Calculated properties

At the HSE06 level, Ba₂SrPbPt₂O₆ [Cm] (under biaxial strain of +1.6% in the (010) plane, other dimensions fixed) (remark: without LO-TO splitting) shows a highest optical phonon frequency at Γ of 595 1/cm.
According to vdW-DF3-opt2, RhNiHg₂ [P4/mmm] (remark: without LO-TO splitting) has a highest optical phonon frequency at Γ of 196 1/cm.